* Y$_2$Sc [No. 139]: r2SCAN average partial charge on yttrium by Bader partitioning 0.39 e, average partial charge on scandium by Bader partitioning -0.63 e
* ordered LaI$_{1.5}$Cl$_{1.5}$ [No. 174]: r²SCAN+rVV10 cell volume per atom 31.7 Å3/atom
* La4Rh3Ga [Pmm2]: r2SCAN nearest-neighbour bond length d(Rh–Ga) 2.63 Å, nearest-neighbour bond length d(La–Rh) 2.76 Å
* NaAu3ZrSe4 [P-43m]: r²SCAN+rVV10 shifted to the HSE06 gap α$_{dir}$(589 nm) 7.1 per μm, ideal solar cell efficiency η (thickness L = 0.5 μm, direct absorption) 24.6 %
* BaPb$_5$Br$_{12}$ [No. 12]: r²SCAN+rVV10 mean Bader atomic volume of barium 28.1 Å3, mean Bader atomic volume of lead 25.7 Å3, mean Bader atomic volume of bromine 40.2 Å3
* Na2UB2O7 [C2/c]: r2SCAN heat of formation -2.76 eV/atom
* BaSrInWO6 [No. 15]: r²SCAN+U heat of formation -2.63 eV/atom
* Mn$_3$IBr$_7$ [No. 8]: r²SCAN+U+rVV10 I local moment -0.07 Bohr magnetons
* C$_{11}$H$_{11}$ClNO$_5$Re [No. 7]: r²SCAN+rVV10 DOS effective mass m$_d$* of the conduction band 3.2 m_0, effective density of states in the conduction band at 300 K 1.4e+20 per cm³, energy offset of the second conduction band from the first 0.13 eV, hole DOS effective mass 21 m_0, valence band effective density of states N$_v$ at 300 K 2.5e+21 per cm³, energy spacing of the two uppermost valence bands 0.00 eV
* Na$_2$PuSe$_3$ [No. 12]: HSE06 computed direct band gap 1.45 eV
* Er$_4$OsBr$_4$ [No. 15]: r²SCAN+rVV10 nearest-neighbour bond length d(Er–Os) 2.84 Å, nearest-neighbour bond length d(Er–Br) 2.91 Å
* Rb$_2$CuFe(CN)$_6$ [No. 139]: HSE06 computed electronic band gap 3.65 eV
* Sc$_5$Ni$_6$Al [No. 71]: r2SCAN cell volume per atom 14.9 Å3/atom
* MgTe$_2$O$_5$ [No. 60]: HSE06 computed direct band gap 3.37 eV, computed band gap with SOC 3.32 eV, computed smallest direct gap including spin–orbit coupling (SOC) 3.32 eV
* EuGeS3 [P-1]: r²SCAN+rVV10 shifted to the HSE06 gap computed absorption edge offset above E$_g$ 0.04 eV, energy at which direct absorption first reaches 10 per micrometre 1.98 eV, α$_{dir}$(589 nm) 23 per μm, ideal solar cell efficiency η (thickness L = 0.5 μm, direct absorption) 24.4 %
* Ti$_4$ZnGa$_3$ [No. 69]: r2SCAN real dielectric function ε$_1$(633 nm) 2.4, imaginary dielectric function ε$_2$(633 nm) 17
* zinc selenide [No. 160]: HSE06 computed direct band gap 2.43 eV, computed band gap with SOC 2.29 eV, computed smallest direct gap including spin–orbit coupling (SOC) 2.29 eV; vs measured: ZnSe (F-43m): band gap = 2.8 eV (bulk); ZnSe (cubic, F-43m): band gap = 2.8 eV
* Cu$_2$Sn [No. 129]: r2SCAN CIE L* 82, a* coordinate in CIELAB color space 9, CIELAB yellow-blue coordinate b* -2, CIELAB chroma 9
* Rb$_3$Ce$_2$MgS$_6$ [No. 12]: r²SCAN+rVV10 magnetic moment 0.08 μ_B/atom
* Sc6Cu5Ag [Cmmm]: r2SCAN mean Bader atomic volume of scandium 11.7 Å3, mean Bader atomic volume of copper 22.7 Å3, mean Bader atomic volume of silver 26.0 Å3
* Ti$_5$SnSb$_2$ [No. 140]: r2SCAN magnetic moment 0.07 μ_B/atom
* LaCoIn [No. 12]: r2SCAN cell volume per atom 22.6 Å3/atom
* Nb$_2$In [No. 139]: r2SCAN (remark: metallic, and in good metals electrons carry most of the heat) electronic thermal conductivity LσT at 300 K (Wiedemann–Franz) 25 W/(m K), Pugh's ratio B/G 1.98, longitudinal sound velocity 5.26 km/s, shear sound velocity 2.89 km/s, mean sound speed 3.22 km/s, Debye characteristic temperature 357 K, κ$_{ph}$,min 0.85 W/(m K)
* K$_2$PdP$_2$ [No. 63]: r²SCAN+rVV10 CBM effective mass 1.50 m_0